Computed values

the reaction Al(N(CH3)2)3* → Al(N(CH3)2)2* + N(CH3)2* on Al/Ni-terminated NiAl(110) precovered with 1.2 iPr-amd per nm² (1.64 nm² cell, iPr-amd: N,N'-diisopropylacetamidinate) was studied in harmonic transition-state theory on r2SCAN+rVV10//rev-vdW-DF2 (remark: the same calculation in rev-vdW-DF2 missed its lab check on clean surfaces' barriers; may be too fast, as any rise to the separated fragments isn't counted), where its log10 k_fwd (s⁻¹) at 200 °C equals 4.3, its log10 k_fwd (s⁻¹) at 300 °C equals 5.9 and its log10 k_fwd (s⁻¹) at 400 °C equals 7.0. Within harmonic transition-state theory on rev-vdW-DF2, the reaction Co(iPr-amd)2* → Co(iPr-amd)* + iPr-amd* on Si-terminated CoSi2(111) precovered with 0.7 iPr-amd per nm² (1.49 nm² cell, iPr-amd: N,N'-diisopropylacetamidinate) (remark: this method missed its lab check on clean surfaces' barriers; a lower path may have been missed; only an estimate, as no saddle converged; may be too fast, as any rise to the separated fragments isn't counted) is found to have a log10 k_fwd (s⁻¹) at 200 °C of -4.6, a log10 k_fwd (s⁻¹) at 300 °C of -1.3, a log10 k_fwd (s⁻¹) at 400 °C of 1.0 and a log10 of the reactive sticking probability at 300 °C, assuming no blocking by the layer of -12.8. *RuCl4 → *RuCl3 + *Cl on Ru(0001) predosed with hydrogen to 11.8 atoms nm⁻² (lateral cell area: 1.02 nm²) was studied in harmonic transition-state theory on optB88-vdW//rev-vdW-DF2 (remark: the same calculation in rev-vdW-DF2 missed its lab check on clean surfaces' barriers; may be too fast, as any rise to the separated fragments isn't counted), where its log10 k_fwd (s⁻¹) at 200 °C equals 10.2, its log10 k_fwd (s⁻¹) at 300 °C equals 10.7, its log10 k_fwd (s⁻¹) at 400 °C equals 11.1 and its log10 of the reactive sticking probability at 300 °C, assuming no blocking by the layer equals 0.0. Within harmonic transition-state theory on r2SCAN+rVV10//rev-vdW-DF2, the reaction CHC(O)CCHCO* → CHCC(CH)O* + CO* on Ir(100) (remark: the same calculation in rev-vdW-DF2 missed its lab check on barriers) is found to have a log10 k_fwd (s⁻¹) at 200 °C of 10.9, a log10 k_fwd (s⁻¹) at 300 °C of 11.3, a log10 k_fwd (s⁻¹) at 400 °C of 11.5 and a log10 of the reverse reaction rate per site in s⁻¹ at unit coverages and 300 °C of 1.5. Within harmonic transition-state theory on RPBE//rev-vdW-DF2, the formation of Ni(CH2CHCH2)* and cyclo[CCHCHCHCH]* from Ni(cyclo[CCHCHCHCH])(CH2CHCH2)* on the Ni2Al3(10-11) surface terminated by Al atoms (remark: an adsorbate's ring lies on the surface, and has nearly left its metal) is found to have a log10 k_fwd (s⁻¹) at 200 °C of 9.7, a log10 k_fwd (s⁻¹) at 300 °C of 10.2 and a log10 k_fwd (s⁻¹) at 400 °C of 10.6. Within harmonic transition-state theory on RPBE//rev-vdW-DF2, the reaction Al(Me-amd)Cl2* → AlCl2* + Me-amd* on Al/Cu-terminated θ-CuAl2(101) (Me-amd: N,N'-dimethylacetamidinate) is found to have a log10 k_fwd (s⁻¹) at 200 °C of 8.8, a log10 k_fwd (s⁻¹) at 300 °C of 9.4, a log10 k_fwd (s⁻¹) at 400 °C of 9.9 and a reactive sticking coefficient at 300 °C (log10) of -9.6. Within harmonic transition-state theory on rev-vdW-DF2, MoO2I2* + Zn* → MoO2I* + ZnI* over Mo(110) at an Zn precoverage of 14.3 per nm² (lateral cell area: 1.12 nm²) (remark: this method missed its lab check on clean surfaces' barriers; an adsorbed state may be short-lived; it may split as it lands; no saddle, as the path falls straight to the products; may be too fast, as any rise to the separated fragments isn't counted) is found to have a log₁₀(k1/s⁻¹), forward step, per site with θ = 1 for each adsorbed reactant, T = 200 °C of 12.7, a log₁₀(k1/s⁻¹), forward step, per site with θ = 1 for each adsorbed reactant, T = 300 °C of 12.8 and a log₁₀(k1/s⁻¹), forward step, per site with θ = 1 for each adsorbed reactant, T = 400 °C of 12.8. the elementary step Si2H6* → SiH3SiH2* + H* on RuSi(110) (CsCl structure, Ru/Si termination) precovered with 13.4 O nm⁻² (lateral cell area: 0.97 nm²) was studied in harmonic transition-state theory on RPBE//rev-vdW-DF2 (remark: the surface itself rearranges; it may split as it lands; the layer has a lower arrangement that the search missed; the saddle has no imaginary mode on a rigid slab; may include a further rebuilding of the surface; DFT didn't follow the whole path; the reactant is unbound in this method, so this means little), where its log10 k_fwd (s⁻¹) at 200 °C equals 4.6, its log10 k_fwd (s⁻¹) at 300 °C equals 5.6 and its log10 k_fwd (s⁻¹) at 400 °C equals 6.4. SiHCl3* → SiCl3* + H* on Co/Si-terminated CoSi(100) with 1.3 iPr-amd per nm² (1.56 nm² cell, iPr-amd: N,N'-diisopropylacetamidinate) was studied in harmonic transition-state theory on rev-vdW-DF2 (remark: this method missed its lab check on clean surfaces' barriers; may be too fast, as any rise to the separated fragments isn't counted), where its log10 k_fwd (s⁻¹) at 200 °C equals 9.2, its log10 k_fwd (s⁻¹) at 300 °C equals 9.8 and its log10 k_fwd (s⁻¹) at 400 °C equals 10.3. Within harmonic transition-state theory on r2SCAN+rVV10//rev-vdW-DF2, Rh(CH2CHCH2)3* → Rh(CH2CHCH2)2* + CH2CHCH2* on Rh(111) with 1.9 CH2CHCH2/nm² preadsorbed (lateral cell area: 1.57 nm²) (remark: the same calculation in rev-vdW-DF2 missed its lab check on clean surfaces' barriers; the barrier may be far too high, as the path may not begin at the reactant's lowest pose; DFT didn't follow the whole path; the slab's lower magnetic state isn't used; may be too fast, as any rise to the separated fragments isn't counted) is found to have a log10 k_fwd (s⁻¹) at 200 °C of 3.7, a log10 k_fwd (s⁻¹) at 300 °C of 5.4 and a log10 k_fwd (s⁻¹) at 400 °C of 6.5. the reaction MoF5* + Si* → MoF4* + SiF* on Si-terminated tetragonal MoSi2(112) precovered with 16.9 Si per nm² (1.24 nm² cell) was studied in harmonic transition-state theory on optB88-vdW//rev-vdW-DF2 (remark: the same calculation in rev-vdW-DF2 missed its lab check on clean surfaces' barriers; the surface itself rearranges; the layer rearranges into a lower form than its reference; an adsorbed state may be short-lived; a ligand has nearly left the adsorbed molecule; the layer has a lower arrangement that the search missed; may be too fast, as any rise to the separated fragments isn't counted), where its log₁₀(k1/s⁻¹), forward step, per site with θ = 1 for each adsorbed reactant, T = 200 °C equals 6.1, its log₁₀(k1/s⁻¹), forward step, per site with θ = 1 for each adsorbed reactant, T = 300 °C equals 7.2 and its log₁₀(k1/s⁻¹), forward step, per site with θ = 1 for each adsorbed reactant, T = 400 °C equals 8.0. Within harmonic transition-state theory on rev-vdW-DF2, the reaction Si2H6* → SiH3SiH2* + H* on Si-terminated tetragonal WSi2(112) precovered with 12.9 O per nm² (1.24 nm² cell) (remark: this method missed its lab check on clean surfaces' barriers; the surface itself rearranges; may include a further rebuilding of the surface) is found to have a log10 k_fwd (s⁻¹) at 200 °C of -0.8, a log10 k_fwd (s⁻¹) at 300 °C of 1.6, a log10 k_fwd (s⁻¹) at 400 °C of 3.3, a log10 of the reverse reaction rate per site in s⁻¹ at unit coverages and 300 °C of 0.2 and a log10 of the reactive sticking probability at 300 °C, assuming no blocking by the layer of -9.8.